DFT (r2SCAN) predicts that an O–H defect pair (O(i)–H(i)) in 4H-silicon carbide in No. 186 (4H polytype, +1 charge state, C site with 4 Si neighbors at 1.88–1.90 Å) (remark: such values missed their lab check) has an initial-state ΔBE(C 1s) vs. defect-free crystal (single atom at r = 0.8 Å from defect center) of 1.94 eV, an initial-state EB(defective) − EB(pristine) for C 1s, averaged over 2 atoms 2.5 Å from the defect center of 0.64 eV, an initial-state EB(defective) − EB(pristine) for C 1s, averaged over 3 atoms 3.0 Å from the defect center of 0.25 eV, an initial-state EB(defective) − EB(pristine) for C 1s, averaged over 2 atoms 3.1 Å from the defect center of 0.61 eV, an initial-state EB(defective) − EB(pristine) for C 1s, averaged over 2 atoms 3.5 Å from the defect center of 0.41 eV and an initial-state ΔBE(C 1s) vs. defect-free crystal (single atom at r = 3.7 Å from defect center) of 0.86 eV.